Calculated properties

compound & symmetry & system & theory & remark & result \\
\hline
magnesium oxide & - & Na$_{Mg}$–Li$_{Mg}$ center, charge -1, spin 1/2, about Cs symmetry, nucleus: O with 5 Mg at 2.07 to 2.10 Å and 1 Li at 2.14 Å, 3.07 Å from the atom with the most spin, mean of 2 alike & PBEsol on HSE06 geometries & HSE06, which gave the structure, may spread the hole too far & ¹⁷O isotropic hyperfine coupling constant -0.78 MHz; electron–nuclear dipolar coupling constant T for ¹⁷O (A∥ = A$_{iso}$ + 2T) -4.97 MHz; ¹⁷O quadrupole coupling constant -0.74 MHz; ∫(ρ↑ − ρ↓) dV over the atom's Voronoi cell 0.031 electrons \\
In-Ga-O in the amorphous phase (In:Ga at. ratio 1:1) & - & O atom (bonded to 3 Ga; 3.07 Å from the defect) at an O vacancy (charge +2; the missing O was bonded to 3 Ga; nearest metals Ga at 2.2 Å, Ga at 2.2 Å, Ga at 2.8 Å, Ga at 2.9 Å and Ga at 3.5 Å) & LAK on r2SCAN geometries & such values missed their lab check; a learned potential made the glass & ¹⁷O QCC (C_Q) 5.86 MHz \\
molybdenum disilicide & I4/mmm, no. 139 & freestanding 1.19-nm-thick (101)-oriented thin film, 12 atomic planes, both surfaces ending in Si 0.99 Å above the adjacent Mo plane as cut, ordered F overlayer adsorbed on the upper surface at a coverage of 7.4 atoms nm⁻² & PBEsol on rescaled r2SCAN geometries & - & N(E$_F$) per atom of the conductor 0.304 states/(eV atom) \\
hydroxylated wurtzite ZnO(0001) (5.6 bridging OH/nm²) & - & surface Zn atom (bonded to 3 O, and to I of the adsorbate; 1.2 Å below the adsorbate-free surface's top heavy atom; one of 2 alike) beside reacted SiH2I2 (split into SiH2 (on O) and 2 × I (on Zn)), adsorbed at an areal density of 0.92/nm² & HSE06 ΔSCF on r2SCAN+rVV10 geometries & its lab check passed, but had no case like this; the slab has an unscreened polarization field; the slab's own field lowers the top's lines by roughly 0.2 eV against the substrate's; other products may be lower & Zn 2p3/2 core-level shift with respect to the substrate line 0.35 eV \\
bare iridium (111) substrate & - & band of the symmetric C-H stretch of CH3 bonded to Si (3 modes per cell) at the reacting site after the step SiHMe3 → SiMe3* + H*, 1.0 nm² per periodic cell & r2SCAN+rVV10 & such values missed their lab check in r2SCAN+rVV10; the product may have lower forms & harmonic band position averaged over modes with intensities as weights 2979 cm^-1; anharmonic wavenumber estimated from a Morse potential 2848 cm^-1; ν̃_harm with H replaced by ²H 2139 cm^-1 \\
HfZrO4 & Pc & Mg on Hf's site next to interstitial H, net spin 1 μB at charge 0 and 0 μB at charge -1, in a metastable form at charge -1 & r2SCAN & one charge is never the lowest (negative U); such energies were too low in their lab check & vertical photoluminescence energy for electron capture at charge 0 2.99 eV \\
aqueous deprotonation with ligand loss [Ba(C$_2$H$_4$NO$_2$)(H$_2$O)$_8$]⁺ → [Ba(C$_2$H$_4$NO$_2$)(OH)(H$_2$O)$_6$] + H$_2$O + H⁺ & - & ligand, in any protonation state: glycinate & ωB97M-V/SMD//B3LYP-D4 with no outer waters and a literature proton hydration energy & this method missed its lab check; the method's mean absolute error on like measurements is 4.1 log units & dissociation constant (pKa, 25 °C) 16.4; standard molar Gibbs energy of reaction at 25 °C 93.8 kJ mol⁻¹ \\
gas-phase dissociative ionization e⁻ + CoCp(CO)(py) → CoCp(py)⁺ + CO + 2 e⁻ & - & py: pyridine & B2GP-PLYP-D3(BJ)//ωB97X-D3(BJ) & not checked against measurements; a ground state's spin is unsure; spin-contaminated & thermochemical onset at 0 K 6.32 eV \\
precursor complex in the gas-phase ligand metathesis of Co(CH$_2$CHCH$_2$)(CO)$_3$ with Al(CH$_3$)$_3$ giving Co(CH$_3$)(CO)$_3$ and Al(CH$_2$CHCH$_2$)(CH$_3$)$_2$ & - & singlet state & r2SCAN-D4//ωB97X-D3(BJ) & not checked against measurements & H − H(separated reactants) at 298 K -25.4 kJ mol⁻¹ \\
surface-bound atomic nitrogen on copper (111) & - & 3 N adatoms per cell (5.9 nm⁻²), the most weakly bound one in its preferred site while the rest remain adsorbed & rev-vdW-DF2 & this atom moved to a lower site on the surface, so it may no longer be the most weakly bound; metastable, as a structure with two adatoms bonded lies lower & maximum displacement of a substrate atom due to all N atoms in the supercell 0.98 Å; substrate distortion energy E$_{dist}$ per cell from all nitrogen atoms combined 2.91 eV \\
reaction Rh(EtCp)(chd)* → Rh(chd)* + (EtCp)* on Rh(211) precovered with 7.9 O per nm² & - & 1.78 nm² cell, chd: 1,3-cyclohexadiene & optB88-vdW//rev-vdW-DF2 & the same calculation in rev-vdW-DF2 missed its lab check on clean surfaces' barriers; a lower path may have been missed & transition-state energy referenced to the vapor-phase reactant -0.83 eV \\
Nb$_4$N$_3$ & I4/mmm, no. 139 & Ta$_{Nb}$, most favorable crystallographically distinct site, rich conditions limited only by the pure elements or spontaneous vacancies, no other intermetallics or compounds included & RPBE on r2SCAN geometries & not checked against measurements & heat of solution of bulk tantalum at the Nb-rich limit 0.02 eV; heat of solution of bulk tantalum at the N-rich limit -1.36 eV \\
6-layer WSe$_2$ in AbA BcB CaC BcB AbA BcB stacking & - & atomic planes listed from the bottom, A/B/C for anions and a/b/c for cations & r2SCAN+rVV10 & - & interlayer gap d between layers 1 and 2 from the bottom, measured between facing atomic planes 3.267 Å; interlayer gap d between layers 2 and 3 from the bottom, measured between facing atomic planes 3.266 Å; interlayer gap d between layers 3 and 4 from the bottom, measured between facing atomic planes 3.267 Å; interlayer gap d between layers 4 and 5 from the bottom, measured between facing atomic planes 3.268 Å; interlayer gap d between layers 5 and 6 from the bottom, measured between facing atomic planes 3.271 Å \\
Ga-Zn-O in the amorphous phase (Ga:Zn at. ratio 2:1) & - & Ga atom (bonded to 4 O; 3.34 Å from the defect) at an O vacancy holding one H (charge -1; as H on metal; the missing O was bonded to 2 Ga and 2 Zn; nearest metals Ga at 1.6 Å, Ga at 2.1 Å, Zn at 2.4 Å, Zn at 3.3 Å and Zn at 3.4 Å) & LAK on r2SCAN geometries & such values missed their lab check; a learned potential made the glass; metals trap two of the electrons; includes a lasting rearrangement of the glass & ⁷¹Ga quadrupolar coupling constant C_Q 12.6 MHz \\
zinc-blende silicon carbide & - & Co$_{Si}$, 3C polytype, charge -2, spin 3/2, about Td symmetry, nucleus: Co with 4 C at 2.02 Å, part of the defect and with the most spin & HSE06 & - & ∫(ρ↑ − ρ↓) dV over the atom's Voronoi cell 2.465 electrons; N$_s$↑ − N$_s$↓ in the atom's PAW sphere 0.014 electrons; net p-electron spin within the atom's projector augmented-wave sphere 0.108 electrons; d-orbital spin population in the atom's PAW sphere 2.244 electrons \\
Al & Fm-3m & Ti-P pair (Ti on Al's site and P on Al's site), 108-site supercell, 4.18 Å apart, on lattice sites 3.99 Å apart, sharing 4 host neighbours & RPBE on rescaled r2SCAN geometries & the same calculation in r2SCAN missed its lab check on indium's pairs in Cu and Ag & binding energy E$_b$ (positive values indicate an attractive interaction) 0.122 eV \\